With r2SCAN+rVV10 shifted to the HSE06 gap, we obtain for monoclinic PH5I2 [Cm] an absorption threshold for vertical transitions at α = 1 μm⁻¹ of 4.52 eV, a calculated absorption threshold measured from the band-gap energy of 0.01 eV, an absorption threshold for vertical transitions at α = 10 μm⁻¹ of 4.62 eV, a linear absorption coefficient (direct transitions, 589 nm) of 0.00 per μm and a limiting efficiency of a 0.5-micrometre-thick solar cell based on the direct absorption spectrum of 0.0 %.

Calculations on Ba2Lu2O5 [P4/mmm] with r2SCAN shifted to the HSE06 gap yield an absorption threshold for vertical transitions at α = 1 μm⁻¹ of 4.05 eV, a calculated absorption threshold measured from the band-gap energy of 0.62 eV, an absorption threshold for vertical transitions at α = 10 μm⁻¹ of 4.99 eV, a linear absorption coefficient (direct transitions, 589 nm) of 0.00 per μm and a limiting efficiency of a 0.5-micrometre-thick solar cell based on the direct absorption spectrum of 0.1 %.

Calculations on monoclinic Mn3P2O8 [P2_1/c] with r2SCAN+U shifted to the HSE06 gap yield an absorption threshold for vertical transitions at α = 1 μm⁻¹ of 5.68 eV, a calculated absorption threshold measured from the band-gap energy of 1.06 eV, an absorption threshold for vertical transitions at α = 10 μm⁻¹ of 6.62 eV, a linear absorption coefficient (direct transitions, 589 nm) of 0.00 per μm and a limiting efficiency of a 0.5-micrometre-thick solar cell based on the direct absorption spectrum of 0.0 %.

Calculations on monoclinic Ta2Ca2O7 [P2_1] with r2SCAN shifted to the HSE06 gap yield an absorption threshold for vertical transitions at α = 1 μm⁻¹ of 5.31 eV, a calculated absorption threshold measured from the band-gap energy of 0.38 eV, an absorption threshold for vertical transitions at α = 10 μm⁻¹ of 5.68 eV, a linear absorption coefficient (direct transitions, 589 nm) of 0.00 per μm and a limiting efficiency of a 0.5-micrometre-thick solar cell based on the direct absorption spectrum of 0.0 %.